Simulation summary

Crystal & Symmetry & Method & Remark & Direction-averaged lattice contribution to the thermal conductivity at room temperature with every element isotopically pure [W m⁻¹ K⁻¹] \\
\hline
orthorhombic PbGe & Imm2 & r2SCAN & doubtful; metallic, and in good metals electrons carry most of the heat; the lattice part leaves out scattering by electrons, so may be too high & 6.132 \\